Calculated properties

[r2SCAN] orthorhombic AlZnRh2Ca2 [Ibam, no. 72]: width of the energy range where the principal components of Re ε differ in sign = 0.00 eV, mean ε2 over 800–2500 nm (interband only, no Drude term) = 40
[HSE06] rhombohedral CaBaSbI [R-3m, no. 166]: calculated direct gap E_g^dir = 2.53 eV, calculated fundamental gap including spin–orbit effects = 2.27 eV, calculated spin-orbit-corrected direct band-gap energy = 2.39 eV